First-principles data

Task: estimate the PET-OMAD-S+D3(BJ) (machine-learned potential) result for BAl4As4Sb [I-4m2] (+4.5% [100]/[001] shear strain) (remark: without LO-TO splitting).
Answer: highest optical phonon frequency at Γ 561 cm-1

Task: estimate the r²SCAN result for GaAl2N3 [P4/nmm] (+2.4% biaxial strain in the (110) plane).
Answer: minimum optical phonon frequency ω_min at the Γ point (imaginary modes negative) 142.6 cm-1, orientation-averaged phonon thermal conductivity at 300 K 12.27 W/(m·K), κ_lat ⊥ c at 300 K 13.97 W/(m·K) and mean phonon thermal conductivity κ_ph at 300 K, excluding phonon-isotope scattering 12.32 W/(m·K)

Q: What does PET-MAD-S 1.6 (machine-learned potential) give for scheelite-type CaWO4?
A: The minimum optical phonon frequency ω_min at the Γ point (imaginary modes negative) is 85.76 cm-1.

Q: What does r²SCAN give for CsKPdCl4 [Pmmm] (under biaxial strain of -3% in the (001) plane)?
A: The low-frequency dielectric constant is 4.6.

Q: What does GGA-PBEsol give for LaAg3Zn [Cm]?
A: The ρ(300 K) is 35.2 micro-ohm cm.

Q: What does HISS give for NiCuTe [P4/nmm]?
A: The minimum optical phonon frequency ω_min at the Γ point (imaginary modes negative) is 77.28 cm-1.

Task: estimate the r²SCAN result for Ta2NbVN4 [P4mm] (remark: not the ground state; doubtful).
Answer: volume 10.3 Å^3/atom

Q: What does r²SCAN give for Ca2CuZn3 [R-3m]?
A: The ρ(300 K) is 16.3 micro-ohm cm.

Q: What does r²SCAN+rVV10 give for SnPt2Se6 [C2/m] (remark: without LO-TO splitting)?
A: The highest optical phonon frequency at Γ is 238 cm-1.

Q: What does r²SCAN give for TeSe2 [R-3m] (remark: doubtful: it includes the strain energy of another functional's geometry)?
A: The energy relative to the C2 phase is 20.93 meV/atom.

Task: estimate the GGA-PBEsol result for FrCs2ScF6 [I4/m].
Answer: volume 22.0 Å^3/atom

Task: estimate the rev-vdW-DF2 result for Zr2CuAl [I4/mmm].
Answer: calculated energy band gap 0.00 eV

Task: estimate the r²SCAN result for ordered Mg0.75Zn0.25O [C2/m].
Answer: shortest Mg–neighbor distance in the first coordination shell 2.091 Å and longest Mg–neighbour distance in the first coordination sphere 2.107 Å

Q: What does GGA-PBEsol give for Mg2Zn3S3Se2 [R3m]?
A: The minimum optical phonon frequency ω_min at the Γ point (imaginary modes negative) is 35.71 cm-1.

Task: estimate the RS-DDH result for CsKS [P42/mmc].
Answer: calculated minimum direct band gap 3.779 eV

Q: What does GGA-PBEsol give for V2RhC [R-3m]?
A: The Debye temperature (elastic) is 578.5 K.

Q: What does r²SCAN give for Co2RhNi3Mg6 [Immm] (+2% biaxial strain in the (001) plane)?
A: The volume is 14.1 Å^3/atom.

Task: estimate the r²SCAN result for ordered Ge0.4375Si0.5625 [P3m1].
Answer: minimum optical phonon frequency ω_min at the Γ point (imaginary modes negative) 42.44 cm-1, orientation-averaged phonon thermal conductivity at 300 K 67.20 W/(m·K), lattice thermal conductivity in the c direction at 300 K 43.27 W/(m·K) and mean phonon thermal conductivity κ_ph at 300 K, excluding phonon-isotope scattering 78.49 W/(m·K)

Task: estimate the r²SCAN result for MgAuGaSe3 [Cm].
Answer: average of the 4 shortest interatomic distances from the Au site 2.655 Å

Task: estimate the r²SCAN result for BeCdSe2 [P-4m2].
Answer: volume 22.5 Å^3/atom

Q: What does r²SCAN give for SiC [P42/mnm] (uniaxial strain ε = -3% along [100])?
A: The strain energy per atom is 10.50 meV/atom and the uniaxial normal stress (compression negative) is -10.25 GPa.

Q: What does HSE06+D3(BJ) give for Hf2PtS5Se [P3m1] (ε = +2% along [1-100], all other strain components zero)?
A: The calculated minimum direct band gap is 1.925 eV, the strain energy per atom is 4.392 meV/atom and the uniaxial normal stress (compression negative) is 3.419 GPa.

Q: What does DD-RSH-CAM give for Rb2MgH4 [I4/mmm]?
A: The calculated energy band gap is 5.72 eV.

In experiments on ZnSe0.5Te0.5 (alloy, F-43m) at ambient pressure, the band gap is 2.3 eV.
Task: estimate the HSE result for ordered ZnSe0.5Te0.5 [P3m1] (0.5 GPa).
Answer: calculated minimum direct band gap 1.477 eV

Task: estimate the GGA-PBEsol result for Zr5Nb3 [P4/mmm].
Answer: elastic stiffness coefficient c33 137.5 GPa, elastic stiffness coefficient c44 19.99 GPa, Poisson's ratio (Voigt–Reuss–Hill average) 0.415, aggregate compressional wave velocity V_P 4.312 km s⁻¹, isotropic aggregate V_S 1.640 km s⁻¹ and Debye temperature (elastic) 203.6 K

Task: estimate the RPA@r²SCAN result for layered perovskite Sr2VO4.
Answer: ΔH_f -3.00 eV atom⁻¹

Task: estimate the r²SCAN result for Sr2ZrMnO6 [Fm-3m] (remark: not the ground state).
Answer: maximum atom-resolved spin moment 2.596 μB

Task: estimate the SevenNet-0 (machine-learned potential) result for CaCdSi2N4 [I-4].
Answer: elastic stiffness coefficient c44 100.8 GPa, Poisson's ratio (Voigt–Reuss–Hill average) 0.311, aggregate compressional wave velocity V_P 7.136 km s⁻¹, isotropic aggregate V_S 3.738 km s⁻¹ and Debye temperature (elastic) 539.8 K

Task: estimate the r²SCAN result for CdInGaSnAs4 [I-4].
Answer: highest phonon frequency at q = 0 for the cell used in the calculation 243.2 cm-1 and energy of mixing ΔE_mix (reference states: CdIn2SnAs4 and CdGa2SnAs4, both in space group I-42m) -2.747 meV/atom

Task: estimate the GGA-PBEsol result for RbN3 [P4/mmm] (constrained to the KN3 lattice).
Answer: minimum optical phonon frequency ω_min at the Γ point (imaginary modes negative) 126.2 cm-1, mean electronic dielectric constant ε_∞ 2.745, direction-averaged n(0) 1.657 and birefringence (n_e − n_o) 0.452

Q: What does r²SCAN+SOC give for BaCuAs2 [R-3m]?
A: The density of states N(E) averaged over approximately E_F ± 0.2 eV is 0.581 states/eV per atom.

Task: estimate the r²SCAN result for Na2TlInBr4 [P2/m].
Answer: ΔH_f -1.40 eV atom⁻¹